r2SCAN gives Fe₅VSi₂ in P4/mmm, No. 123 a ρ_calc of 7.23 g/cc, a decomposition energy (negative if stable) of 14 meV atom⁻¹, a cohesion energy of 4.94 eV per atom and a total density of states (TDOS) at EF of 0.62 per eV per atom.

r2SCAN predicts that Pt₈Rh₈Sc₆Si₇ in Fm3̄m, No. 225 has a magnetic moment per atom of 0.00 μ_B/atom.

the Wannier-Mott model (on r²SCAN's masses and permittivity) predicts that BaNaP in P6̄2m, No. 189 (remark: by the Wannier-Mott model) has a calculated Eb of the optical-gap exciton of 0.05 eV.

r²SCAN+rVV10 predicts that TiRuS2I2 in Imm2 has a ρ_calc of 5.40 g/cc, a decomposition energy (negative if stable) of 51 meV atom⁻¹ and a cohesion energy of 4.33 eV per atom.

r²SCAN+rVV10 gives Cs3FeO3 in P21/m (remark: the magnetic order is undecided) a magnetic moment per atom of 0.43 μ_B/atom.

r2SCAN predicts that C15 Ir₂Ca has a ΔHf of -0.52 eV per atom.

the free ion's multiplets predicts that EuTe in F4̄3m, No. 216 has an effective paramagnetic moment μ_eff of the isolated f-electron ion at 300 K of 7.9 Bohr magnetons.

r²SCAN+rVV10 predicts that ScCuEuTe₃ in Cmcm, No. 63 has an incompressibility of 48 GPa.

r²SCAN+rVV10 predicts that Ta8W3Re5Se2 in P4mm has a ρ_calc of 16.84 g/cc, a cohesion energy of 8.04 eV per atom and a total density of states (TDOS) at EF of 0.473 per eV per atom.

r²SCAN+U gives CrPaF7 in Imma a ΔHf of -3.56 eV per atom.

r2SCAN predicts that Na₂SiSe₃ in C2/m, No. 12 has a volume per atom of 26.2 Å³ per atom.

r2SCAN gives RhYTe in Pnma, No. 62 a ΔHf of -1.11 eV per atom.